Compound & Space group & Method & E_form [eV per atom] \\
\hline
Al4 Ti1 Zr1 & F-43m & DFT-r2SCAN & -0.50 \\